Task: estimate the r2SCAN meta-GGA result for ScHf6N8 in Fm-3m (remark: doubtful).
Answer: density of states within about 0.4 eV of the Fermi level 0.164 states/eV per atom

Q: What does r2SCAN meta-GGA give for neutral interstitial H (H_{i}) in K2MgCoH6 in P-3 (periodic cell with 30 atoms)?
A: The density of states within about 0.4 eV of the Fermi level is 0.202 states/eV per atom.

Task: estimate the r2SCAN meta-GGA result for a neutral Y vacancy in YHf2Rh3 in P4/mmm (24-atom cell).
Answer: mean outward shift of the defect site's first shell of neighbours 0.004 Å and largest shift of a host atom 0.126 Å

Task: estimate the DFT (PBEsol) result for the (100) surface of CdSnWO6 in P4_2nm (9.7-Å-thick slab).
Answer: ionization potential 7.57 eV

Q: What does HISS give for an ultrathin sheet of Mn2SnS6 in C2/m (number of layers: 1)?
A: The computed band gap is 1.07 eV.

Q: What does HSEsol give for the (100) surface of SrCuZn3 in Cmcm (12.0 Å film)?
A: The work function is 3.50 eV.

Q: What does DFT (PBEsol) give for Sr2AuIn3 in Cm?
A: The bulk modulus is 47 GPa.

Q: What does GAM give for TiAl3Cu in Cm (remark: doubtful: it includes the strain energy of another functional's geometry)?
A: The energy of mixing from TiCu4 and TiAl4 in the I4/m structure is -4.595 meV/atom.

Q: What does DFT (PBEsol) give for the (100) surface of Ir3Cu4Al3 in P2/m (5.6 Å film)?
A: The density of states within about 0.2 eV of the Fermi level is 0.507 states/eV per atom.

Task: estimate the DFT (PBEsol) result for MgLa12In3 in P4/mmm.
Answer: density of states within about 0.4 eV of the Fermi level 1.264 states/eV per atom

Task: estimate the HSE06 hybrid DFT result for Cs substituting for K in K2AuMnBr6 in P-1 (1 in 6).
Answer: computed gap between filled and empty levels 1.422 eV, net spin moment of the cell 12 μB and largest spin moment on one atom 4.066 μB

Task: estimate the PBE0 result for Ga2Al2P3Sb in Pm.
Answer: computed widest gap near the Fermi level 1.764 eV and computed gap between filled and empty levels 1.764 eV

Q: What does HSE06 hybrid DFT give for WTeO6 in R-3?
A: The onset of strong absorption (10 per μm) is 4.133 eV, the reflectance at 589 nm is 15.79 %, the refractive index at 589 nm is 2.319, the extinction coefficient at 589 nm is 0.000, the refractive index at 193 nm is 1.628 and the extinction coefficient at 193 nm is 1.168.

Task: estimate the DFT (PBEsol) result for a neutral Al vacancy in VCo9Al2 in P4/mmm (48-atom cell) (remark: doubtful).
Answer: density of states within about 0.4 eV of the Fermi level 1.333 states/eV per atom and largest spin moment on one atom 1.540 μB

Q: What does HSE06 hybrid DFT give for Pt2SeS in P42?
A: The formation energy is -0.51 eV per atom.

Task: estimate the DFT (PBEsol) result for the (010) surface of Ba2CaAg2S4 in C2/m (4.0 Å film).
Answer: surface energy 0.51 J/m²

Task: estimate the DFT (PBEsol) result for the (110) surface of MnFe5Ni4 in P4mm (3.4-Å-thick slab).
Answer: density of states within about 0.2 eV of the Fermi level 1.099 states/eV per atom, spin polarisation near the Fermi level -59.65 % and largest spin moment on one atom 3.750 μB

Q: What does r2SCAN meta-GGA give for the (001) surface of MnNiP in P4/nmm (11.6 Å film)?
A: The work function is 3.65 eV.

Task: estimate the TM result for La3Cu4Al2In2 in Fmm2.
Answer: density of states within about 0.4 eV of the Fermi level 0.471 states/eV per atom

Task: estimate the HSE06 hybrid DFT result for the (010) surface of VWMo2Si8 in Cmm2 (11.7 Å film).
Answer: computed band gap 0.00 eV

Q: What does r2SCAN+D4 give for an ultrathin sheet of BiSbSe2Te in R3m (number of layers: 1)?
A: The ionization potential is 5.79 eV.

Q: What does HSE06 hybrid DFT give for the neutral Zr vacancy (V_{Zr}) (13-fold site) in Hf3ZrO in P1 (vs. pure elements, 30 atoms/cell) (remark: doubtful: it includes the strain energy of another functional's geometry)?
A: The formation energy is 3.16 eV.

Task: estimate the r2SCAN meta-GGA result for Mg2In4AlZnSn4 in I222.
Answer: density of states within about 0.4 eV of the Fermi level 0.335 states/eV per atom and energy of mixing from MgIn2ZnSn2 and MgIn2AlSn2 in the Ibam structure 0.565 meV/atom

Q: What does HSE03 give for the (010) surface of Y6Sb5Se in C2/m (19.2-Å-thick slab)?
A: The work function is 3.85 eV.